Task: estimate the rev-vdW-DF2 result for Ru3Ni (Pmm2) (-1.5% biaxial strain in the (001) plane).
Answer: atomic volume 13 Å³ per atom

Q: What does MS1 give for CIn$_{2}$NSc$_{6}$ (P4/mmm)?
A: The calculated VBM–CBM gap is 0.0 eV.